Computed values

compound  space group  system  method  result
tetragonal Nb4N3  I4/mmm, no. 139  Na hopping between interstitial positions  DFT-r2SCAN  Bader charge of Na (at the transition state) 0.72 e; magnetic moment of Na (at the transition state) 0 μB; relaxation volume (at the transition state) 18.9 Å³; shortest Na-N distance (at the transition state) 1.97 Å; shortest Na-Nb distance (at the transition state) 2.27 Å
IrSi  Pnma  Na migration by the interstitial mechanism, axes b < a < c  DFT-r2SCAN  Bader charge of Na (in the lowest state) 0.77 e; magnetic moment of Na (in the lowest state) 0 μB; relaxation volume (in the lowest state) 24.3 Å³; shortest Na-Si distance (in the lowest state) 2.61 Å; shortest Na-Ir distance (in the lowest state) 2.69 Å